SiO2 (amorphous, OH coverage 4.1 nm⁻²), reaction O-H* + O-Pd(acac)* → (O)2Pd* + Hacac (later ligand exchange; following O-H* + Pd(acac)2 → O-Pd(acac)* + Hacac; the grafted Pd is bonded to one O and one OH of the surface), simulation cell of area 1.45 nm² by HSE06-D3(BJ)//r2SCAN+rVV10 (remark: one patch of a glass that a learned potential made; the initial surface has a lower form) -> theoretical E_gap (thin slab, incl. surface states, before reaction) 4.12 eV, position of the slab's highest filled level on the vacuum scale prior to the reaction step -6.74 eV, vacuum-referenced LUMO level of the slab prior to the reaction -2.62 eV